- Cu$_{2}$GaAlO$_{4}$ (P2/m): PBEsol ρ 5.723 g cm⁻³, avg. NN distance r$_{NN}$ 1.873 Å, a 5.055 Å, unit-cell edge length b 2.910 Å, c 5.921 Å, angle between the a and c axes of the conventional cell 106.5 deg
- InAl4AsSb4 (R3m): PBE ρ 4.340 g cm⁻³, avg. NN distance r$_{NN}$ 2.655 Å, a 4.392 Å, c 53.91 Å, average of the 4 shortest interatomic distances from the Al site 2.669 Å